1. Ni2MnPt2Fe2 (C2/m): PBEsol+DMFT largest long-lived d-shell local moment in the paramagnetic state 3.471 μB, maximum equal-time d-shell moment 3.655 μB
2. Zr3Cr2Cu (Cmmm): PET-OMat-S (machine-learned potential) lowest ω_opt(Γ) (< 0 if imaginary) 48.46 1/cm
3. Al4FeMn3 (P4/mmm), uniaxial [001] strain of -4.5%: PET-OMat-S (machine-learned potential) (remark: doubtful: it relaxed to a cell whose proportions differ from the given one's by over 8%) E_strained − E_unstrained 2.732 meV/atom, longitudinal stress in uniaxial tension (+) or compression (−) -1.094 GPa
4. C4Cl4S3 (P-1): LDA (remark: doubtful) harmonic mean of the directional hole effective masses 3.567 m_0
5. NiPd2Ta (I4/mmm): GGA-PBEsol Debye temperature from elastic constants 384.0 K
6. La3Cu (Pnma): GGA-PBEsol heat of formation 0.0 eV atom⁻¹
7. Co4Ir2MoTa (Cmmm), uniaxial [001] strain of -0.75%: PET-OMat-S (machine-learned potential) E_strained − E_unstrained 0.573 meV/atom, longitudinal stress in uniaxial tension (+) or compression (−) -1.894 GPa
8. Ag2SrGeS3Se (P2_1): HSE06 cell volume per atom 24 A^3/atom
9. YIn5AlN7 (R3m): SevenNet-l3i5 (machine-learned potential) (remark: without LO-TO splitting) top zone-centre optical mode 611 1/cm
10. ScTaPd6 (Amm2): optPBE-vdW (remark: doubtful: it includes the strain energy of another functional's geometry) energy relative to the ordered P4/mmm structure -0.772 meV/atom
11. NiFeHfSi2 (Cccm): SevenNet-l3i5 (machine-learned potential) K_0 192 GPa
12. CaCuSb2 (P4/nmm): LAK (remark: doubtful: it includes the strain energy of another functional's geometry) heat of formation -0.4 eV atom⁻¹